According to r2SCAN shifted to the HSE06 gap, rhombohedral NaLi₂MnH₆ in R3, No. 146 has a static refractive index n(0) of 1.88, an optical permittivity ε_opt of 3.54, a refractive index at 589 nm of 1.97, a long-wavelength refractive-index anisotropy of 0.082, a birefringence value (Δn) at λ = 589 nm of 0.142 and a constringence of 7.5.

According to r2SCAN shifted to the HSE06 gap, orthorhombic Cs₂KF₃ in Immm, No. 71 has a static refractive index n(0) of 1.49, an optical permittivity ε_opt of 2.23, a refractive index at 589 nm of 1.50, a long-wavelength refractive-index anisotropy of 0.004, a birefringence value (Δn) at λ = 589 nm of 0.004 and a constringence of 78.

At the r2SCAN+U shifted to the HSE06 gap level, rhombohedral bismuth nickel oxide in R3, No. 146 shows a static refractive index n(0) of 2.54, an optical permittivity ε_opt of 6.46, a refractive index at 589 nm of 3.93, a long-wavelength refractive-index anisotropy of 0.092, a birefringence value (Δn) at λ = 589 nm of 1.011 and a direct absorption onset at α = 1 μm⁻¹ of 1.93 eV.

According to r2SCAN shifted to the HSE06 gap, rhombohedral Rb₂SnTe₃O₁₂ in R3̄m, No. 166 has a static refractive index n(0) of 1.82, an optical permittivity ε_opt of 3.29, a refractive index at 589 nm of 1.85, a long-wavelength refractive-index anisotropy of 0.021, a birefringence value (Δn) at λ = 589 nm of 0.022 and a constringence of 29.